DFT (PBEsol) run on Cu (space group Fm-3m, No. 225), periodically ordered alloy containing 1 Mg_Cu per 16 Cu lattice sites, neutral Cu15Mg cell of symmetry Im-3m, in tension along [110], other stresses relaxed finished: true tensile stress (at 8.1% tensile strain) = 4.70 GPa, true tensile stress (at 8.8% tensile strain) = 4.56 GPa, true tensile stress (at 10% tensile strain) = 3.93 GPa